Within r2SCAN ΔSCF on r2SCAN+rVV10 geometries, a C atom (in a molecule with no bond to the surface; bonded to 3 H and S) of intact adsorbed MeSO3H on low-cristobalite SiO2 (101) facet terminated by single silanols at 4.9/nm² (surface coverage 0.61 nm⁻²) (remark: not checked against measurements) is found to have a chemical shift ΔE_b of the C 1s core level relative to C with 3 H and one S as bonded neighbours in an isolated CH3SO3H molecule of -0.85 eV, an initial-state part of the C 1s shift (relative to C bonded to 3 H and S in gaseous MeSO3H) of -0.04 eV and a final-state (screening) part of the C 1s shift (relative to C bonded to 3 H and S in gaseous MeSO3H) of -0.81 eV.
Within RPBE ΔSCF on r2SCAN+rVV10 geometries, a C atom (in C2H6In; bonded to 3 H and In; one of 2 alike) of the adsorbed product of the step InMe3 → InMe2* + Me* on adsorbate-free Ru (0001) facet (surface coverage 0.99 nm⁻²) (remark: not checked against measurements; the product may have lower forms) is found to have a shift in carbon 1s binding energy from that of carbon bonded to 3 H and In in trimethylindium vapour, on adding the work function of the surface without the adsorbate of -1.56 eV.
Within PBEsol ΔSCF on r2SCAN+rVV10 geometries, a C atom (in C4H4S; bonded to H and C, and to 3 Mo of the surface) of reacted thiophene (rearranged) on bare Mo(110) (coverage 0.89 per nm²) (remark: not checked against measurements; other products may be lower) is found to have a core-level C 1s binding-energy shift (relative to C bonded to H, C and S in gaseous thiophene, after adding the adsorbate-free surface's work function) of -2.06 eV.
Within r2SCAN ΔSCF on r2SCAN+rVV10 geometries, a C atom (in C5H9O2; bonded to 4 C) of reacted tBuCOOH (split into C5H9O2 (on Hf) and H (on O)) on hydroxylated (-111) surface of monoclinic HfO2 with 2.3 terminal and 2.3 bridging OH groups per nm² (surface coverage 0.76 nm⁻²) (remark: not checked against measurements; other products may be lower) is found to have a core-level C 1s binding-energy shift (relative to C bonded to 4 C in gaseous tBuCOOH) of -0.69 eV, an initial-state part of the C 1s shift (relative to C bonded to 4 C in gaseous tBuCOOH) of 0.33 eV and a final-state (screening) part of the C 1s shift (relative to C bonded to 4 C in gaseous tBuCOOH) of -1.02 eV.